Simulation summary

Hg2GePo4 (I-4); r2SCAN+rVV10; 6p-projected electron count per Po site in the occupied bands 4.4; E_F-referenced center of mass of the occupied Po 6p partial DOS -2.55 eV
BaNiGa3 (I4mm); r²SCAN; DOS(E_F) 0.55 per eV per atom
C8H5Cl2NO2S4 (P-1); HSE06; calculated band gap 2.97 eV
TlBiSeS (R3m); r2SCAN+rVV10 shifted to the HSE06 gap; n(0) 3.83; electronic dielectric constant 14.6; real refractive index (589 nm) 4.82; long-wavelength birefringence 0.072; birefringence at 589 nm 0.054; photon energy hν at the 1 per micron onset of direct absorption 1.09 eV